Calculated properties

formula; case; theory; remark; increase in resistance-area product over the clean boundary [fΩ m²]; AR [fΩ m²]; electron reflection coefficient R (mean) [%]; Landauer conductance divided by cross-sectional area [×10¹⁵ S/m²]
P-doped Σ5 (310)[001] symmetric tilt grain boundary in bcc W; interstitial site, solute coverage 6.3 atoms/nm²; r2SCAN + Landauer transport; "this method missed its lab check on pure metals' clean boundaries; the solute changed the boundary's structure; may not be converged"; 0.46; 1.60; 58.1; 0.3642